Simulation summary

Formula & Space group & System & Functional & Remark & Result & observed \\
\hline
wurtzite gallium(III) arsenide & P6$_{3}$mc & - & HSE03 & - & calculated bandgap 0.87 eV & GaAs (zincblende, F-43m): band gap = 1.42 eV (298 K) \\
trigonal V3ReS6Se2 & P3m1 & - & vdW-DF & doubtful: it includes the strain energy of another functional's geometry & formation enthalpy -0.69 eV per atom & - \\
rhombohedral LN & R3c & - & DFT (PBEsol) & - & hole effective mass (harmonic mean over directions) 1.849 mₑ & - \\
SrCaCd4Sb4 & P-3m1 & +1% biaxial strain in the (0001) plane, other dimensions held & DFT (PBEsol) & - & calculated bandgap 0.00 eV & - \\